Q: What does r2SCAN+rVV10 give for the reaction SiH2* → SiH* + H* (decomposition of an adsorbed fragment; the group's H moves to a surface Si atom that is bonded to its site) bridging neighbouring atoms of two dimers in one row (Si and Si) on otherwise clean 2×1-reconstructed Si(001) under an in-plane strain of +3.0% (2.51 nm² cell) (remark: this method missed its lab check on barriers; a bare dimer is flat rather than buckled in some state; a state with two lone dangling bonds may have a lower, spin-polarized form; on this stretched face a flat dimer may be lower; the reference surface isn't in its lowest form)?
A: The activation barrier (from the start of the path) is 0.95 eV, the reverse barrier is 0.81 eV and the overall barrier (largest rise from any state to a later one) is 0.95 eV.

Q: What does ωB97M-V//r2SCAN+rVV10 give for the etch step (*NH)3SiF + HF(g) + H2O(g) → (*NH)2SiF2 + *NH2 + H2O(g) (HF breaking the Si-N back bond, with H2O as the proton's relay; NH in place of three of the site's O neighbours) on α-cristobalite SiO2(101) with 4.9 single Si-OH groups per nm² (1.63 nm² cell) (remark: r2SCAN+rVV10 missed its lab check on barriers; a lower path may exist)?
A: The activation barrier (from the adsorbed state) is 1.33 eV, the transition-state energy (relative to the separated reactants) is 0.14 eV and the reverse barrier (from an intermediate) is 1.20 eV.

Q: What does rev-vdW-DF2//r2SCAN+rVV10 give for the reaction Ge-H* + SiMe3(NMe2) → Ge-SiMe3* + HNMe2 (SiMe3(NMe2) = (dimethylamino)trimethylsilane) on Ge(100)-(2×1) with two H per dimer, one on each dimer atom (1.28 nm² cell) (remark: r2SCAN+rVV10 missed its lab check on barriers)?
A: The activation barrier (from the adsorbed state) is 0.73 eV and the transition-state energy (relative to the separated reactants) is 0.29 eV.

Task: estimate the HSE06-D3(BJ)//r2SCAN+rVV10 result for the reaction SiH3Cl(g) → SiH2Cl* + H* (dissociative adsorption) at neighbouring atoms of two dimers in one row (bare Ge and bare Ge) on unpassivated, adsorbate-free Si(001) surface, 2×1 (2.36 nm² cell) (remark: r2SCAN+rVV10 missed its lab check on barriers; a state with two lone dangling bonds may have a lower, spin-polarized form).
Answer: activation barrier (from the adsorbed state) 0.57 eV, transition-state energy (relative to the separated reactants) 0.03 eV, reverse barrier 1.63 eV and overall barrier (largest rise from any state to a later one) 0.57 eV